First-principles data

substitutional nitrogen impurity (N_O) in amorphous In-Ga-Zn-O of composition In:Ga:Zn = 2:1:1, at an O site originally bonded to Ga at 1.84 Å, Zn at 1.86 Å, In at 2.14 Å, Fermi level at the conduction band minimum, against ½N2 and ½O2 by HSE06 (relaxed in HSE06) (remark: a learned potential made the glass; not checked against measurements, and a related check on crystals missed; one site in one model) → E$_{f}$ (q = 0) 4.60 eV, E$_{f}$ (q = -1) 3.66 eV
gaseous TaOCl, name: chlorooxotantalum by binary-encounter-Bethe (BEB) theory on Hartree-Fock orbitals with an ωB97M-V threshold (remark: not checked against measurements; Hartree-Fock's electronic state may differ from DFT's; a ground state's spin is unsure; spin-contaminated; lacks the spin-orbit correction) → k$_{ion}$ (Maxwellian electrons, k$_{BT}$ = 2 eV) 5.3e-16 m³/s, k$_{ion}$ (Maxwellian electrons, k$_{BT}$ = 3 eV) 3.1e-15 m³/s, k$_{ion}$ (Maxwellian electrons, k$_{BT}$ = 5 eV) 1.6e-14 m³/s, k$_{ion}$ (Maxwellian electrons, k$_{BT}$ = 10 eV) 7.1e-14 m³/s
gas-phase dissociative ionization e⁻ + SiH3Ph → SiH2Ph + H⁺ + 2 e⁻ by ωB97M-V//ωB97X-D3(BJ) (remark: not checked against measurements) → thermochemical threshold at 0 K 17.31 eV
freestanding (0001)-oriented α-Al$_{2}$O$_{3}$ (corundum structure, R$\bar{3}$c) film 8 cation layers thick, indexed on a 4.8 × 4.8 × 13.0 Å cell, with 1 × (O replaced by 2 F) on each face per 20 Å² cell by r2SCAN+rVV10 (remark: not checked against measurements) → surface formation energy (mean of both faces, relative to the crystal and free HF and H2O at 0 K) 0.20 J/m², energy relative to the bulk α (corundum, R-3c) phase and free HF and H2O at 0 K 31.3 meV per cation, ΔE$_{rxn}$ per O exchanged for 2 F (clean-slab reference, HF consumed, H$_{2}$O formed, negative if favored) -2.372 eV, unsigned vacuum potential jump ΔV$_{vac}$ between opposite faces 0.00 eV, ionization energy shift with respect to the bare film (referenced to the bulk band edge, average of both faces) 3.80 eV
W adatom on Ir(100) by transition-state theory on r2SCAN+rVV10 (remark: this method missed its lab check on barriers; the prefactor is assumed, and may be tenfold off) → adatom-surface atom exchange rate per path at 25 °C 8.3e-05 s⁻¹, adatom-surface atom exchange rate per path at 100 °C 0.17 s⁻¹, adatom-surface atom exchange rate per path at 250 °C 980 s⁻¹, adatom-surface atom exchange rate per path at 400 °C 120000 s⁻¹
RhSi (rhodium silicide) (P2$_{1}$3), free-standing [111] NW (diameter 0.75 nm), 28 atoms per repeat, as Rh14Si14, 300 K, current along the wire by RPBE on rescaled r2SCAN geometries (remark: not checked against measurements; partly reconstructed from the ideal cut) → ballistic conductance at -0.2 eV relative to the Fermi level 1.46 G₀, ballistic conductance at -0.1 eV relative to the Fermi level 0.903 G₀, ballistic conductance at +0.1 eV relative to the Fermi level 0.657 G₀, ballistic conductance at +0.2 eV relative to the Fermi level 0.259 G₀
gaseous VOBr3⁺, doublet, cation of: tribromooxovanadium by ωB97X-D3(BJ) → largest ∠Br–V–O 112 °
Lu-doped layered hexagonal AlN (33.3% of cation sites, layers held flat), clamped to the wurtzite phase's (0001) plane at -1% biaxial strain, one quasi-random Al32Lu16N48 cell by r2SCAN (remark: not checked against measurements) → unit-cell parameter a 3.283 Å, lattice constant c 4.819 Å
splitting of an adsorbed O$_{2}$ molecule into 2 O adatoms on Cl-precovered Rh(111), Cl coverage 6.0 nm⁻², 1.01 nm² cell by rev-vdW-DF2 (remark: not checked against measurements) → reaction energy relative to isolated adsorbed species, without coadsorbate interactions -2.01 eV
the gas-phase dissociative electron attachment e⁻ + SnOI → SnI + O⁻ by B2GP-PLYP-D3(BJ)//ωB97X-D3(BJ) (remark: not checked against measurements) → thermochemical threshold at 0 K 1.87 eV
eta2-CuAl by rev-vdW-DF2 → formation enthalpy -0.22 eV per atom [measured: formation enthalpy = -9.8 kcal/mol (298 K)]
gas-phase reaction InMe2(dmp) + HF → InMeF(dmp) + CH4, dmp: 3-dimethylaminopropyl by PBE0-D3(BJ) (remark: not checked against measurements; the barrier from the reactants' complex may be much higher) → enthalpy of activation, ΔH‡, at T = 298 K for a single step, with separated reactants as the zero of enthalpy 9.5 kJ mol⁻¹, entropy of activation at 298 K and 1 bar (elementary step, from separated reactants) -146 J/(mol K)
amorphous Si3N4 with 4.3 NH2 and 4.3 NH per nm², carrying the product of Mo(C6H6)2 → Mo(C6H6)* + C6H6, reaction Mo(C6H6)* + H2 → MoH(C6H6)* + H* (with that H on an atom that held the fragment, with further changes of bonds), 1.16 nm² cell, gas at 10 Pa by transition-state theory on optB88-vdW//r2SCAN+rVV10 (remark: not checked against measurements; a lower path may exist; includes a rearrangement of the surface; its edge-sharing tetrahedra may be unusually reactive; one patch of a glass that a learned potential made; other bonds change too; the adsorbed molecule has a nearly broken bond; the precursor's own reaction is doubtful; the product can fall back, so it assumes a further step that takes 1 s; the slab has a lower form) → log10(r$_{net}$ / s⁻¹) per site at 150 °C, competing reactions neglected -12.4, log10(r$_{net}$ / s⁻¹) per site at 250 °C, competing reactions neglected -11.4, log10(r$_{net}$ / s⁻¹) per site at 350 °C, competing reactions neglected -11.3, log10(r$_{net}$ / s⁻¹) per site at 450 °C, competing reactions neglected -11.2
Pb$_{2}$ZrTiO$_{6}$ (lead zirconium titanium oxide) (R3m), substitutional As impurity at the Zr site by r2SCAN with HSE06 band edges (remark: such peaks were too low in GaN; this method missed its lab check on levels) → luminescence band maximum for radiative capture of an electron by the defect with charge 0 0.96 eV
non-crystalline In–Ga–Zn oxide with [In]:[Ga]:[Zn] = 1:1:4, O atom (bonded to 2 Ga and 2 Zn; to 2 Ga and 1 Zn without the defect; 3.58 Å from the defect) at an O vacancy (charge +2; the missing O was bonded to 1 Ga and 3 Zn; nearest metals Zn at 2.2 Å, Zn at 2.4 Å, Ga at 2.4 Å, Zn at 2.6 Å and Ga at 3.1 Å) by LAK on r2SCAN geometries (remark: such values missed their lab check; a learned potential made the glass) → C_Q(¹⁷O) 3.77 MHz
aqueous SiHF$_{2}$-GeH$_{3}$ + F⁻ reaction (Si–Ge cleavage, SiGe cluster model), 3 further explicit waters, etchant at 1 mol/L, an alternative to the lowest path found, associative path by PBE0-D3(BJ)/SMD//B3LYP-D4 (remark: this method missed its lab check; rough, as a constrained structure stands in for a saddle; ωB97M-V's barriers for Ge and SiGe are far above those from measured etch rates) → free energy of activation ΔG$_{act}$ (25 °C, max. rise from reactants or any prior minimum) 48.7 kJ mol⁻¹